Calculated properties

monoclinic Nb2Se3SBr4 in Cm was studied in rev-vdW-DF2 (remark: doubtful: it includes the strain energy of another functional's geometry), where its mixing energy relative to NbSe2Br2 and NbS2Br2 in the C2/m structure equals 5.3 meV per atom.